Computed values

Compound & Space group & System & Functional & Remark & Result \\
\hline
trigonal Hf$_{3}$ZrSb$_{2}$As$_{2}$ & No. 156 & - & HISS & - & electronic DOS in a window of about ±0.4 eV centered on the Fermi energy 0.220 states/eV per atom \\
monoclinic CaCuGa$_{2}$Si & No. 5 & - & DFT-r2SCAN & - & electronic DOS in a window of about ±0.4 eV centered on the Fermi energy 0.196 states/eV per atom \\
In6Sn & R-3 & Pb substituting for Sn, 1 in 5 & HISS & doubtful & electronic DOS in a window of about ±0.4 eV centered on the Fermi energy 0.458 states/eV per atom \\
D024 TiPd3 & P63/mmc & Pt substituting for Ti (site 1 of 2), 1 in 12 & DFT-r2SCAN & - & electronic DOS in a window of about ±0.4 eV centered on the Fermi energy 0.391 states/eV per atom \\
Co5Pd2Ni & R3m & Cu substituting for Co (site 4 of 5), 5% Cu & DFT-r2SCAN & - & electronic DOS in a window of about ±0.4 eV centered on the Fermi energy 0.955 states/eV per atom; spin polarization around the Fermi energy -69.45 %; total spin magnetic moment of the cell 40.15 Bohr magnetons; largest local magnetic moment (spin contribution) 2.010 Bohr magnetons \\
tetragonal W$_{2}$RuAl$_{5}$ & No. 123 & mercury-on-aluminum substitution ($\mathrm{Hg_{Al}}$) (next to 8 Al and 4 W), 1 in 20 & r2SCAN+SOC & - & electronic DOS in a window of about ±0.4 eV centered on the Fermi energy 0.553 states/eV per atom \\
rhombohedral Ge$_{2}$SiC & No. 160 & - & DFT (LDA) & - & electronic DOS in a window of about ±0.4 eV centered on the Fermi energy 0.138 states/eV per atom \\
monoclinic Ba$_{4}$SbS$_{2}$ & No. 11 & neutral barium self-interstitial ($\mathrm{Ba_{i}}$), 28-atom cell & DFT-PBEsol & - & electronic DOS in a window of about ±0.4 eV centered on the Fermi energy 0.600 states/eV per atom \\
rhombohedral Zr$_{5}$C$_{3}$N$_{2}$ & No. 166 & neutral interstitial hydrogen atom ($\mathrm{H_{i}}$), 40-atom cell & DFT-r2SCAN & - & electronic DOS in a window of about ±0.4 eV centered on the Fermi energy 0.225 states/eV per atom \\
tetragonal Nb$_{2}$PdSi$_{2}$ & No. 127 & - & DFT-r2SCAN & - & electronic DOS in a window of about ±0.4 eV centered on the Fermi energy 0.532 states/eV per atom \\
orthorhombic La$_{2}$Pt$_{4}$CuSi$_{3}$ & No. 21 & - & vdW-DF3-opt1 & - & electronic DOS in a window of about ±0.4 eV centered on the Fermi energy 0.533 states/eV per atom \\
SrInBi2 & P4/mmm & neutral Sr-on-In antisite, 32-atom cell & DFT-r2SCAN & - & electronic DOS in a window of about ±0.4 eV centered on the Fermi energy 0.427 states/eV per atom \\
trigonal Co$_{2}$AlSi$_{2}$ & No. 164 & rhenium-on-cobalt substitution ($\mathrm{Re_{Co}}$), 1 in 12 & DFT (LDA) & - & electronic DOS in a window of about ±0.4 eV centered on the Fermi energy 0.402 states/eV per atom \\
monoclinic Zr$_{2}$Ti$_{3}$Si$_{4}$ & No. 14 & indium-on-silicon substitution ($\mathrm{In_{Si}}$) (next to 1 Si, 5 Ti and 3 Zr), 1 in 16 & DFT-r2SCAN & - & electronic DOS in a window of about ±0.4 eV centered on the Fermi energy 0.613 states/eV per atom \\
triclinic Ta$_{2}$W$_{2}$S$_{7}$Te & No. 1 & neutral tantalum monovacancy ($\mathrm{V_{Ta}}$) (4-fold site), 24-atom cell & HSE06+D3(BJ) & - & electronic DOS in a window of about ±0.4 eV centered on the Fermi energy 0.271 states/eV per atom \\
triclinic Ta$_{6}$Re$_{6}$S$_{23}$Cl & No. 1 & - & rMS-RPBEl & - & electronic DOS in a window of about ±0.4 eV centered on the Fermi energy 0.260 states/eV per atom \\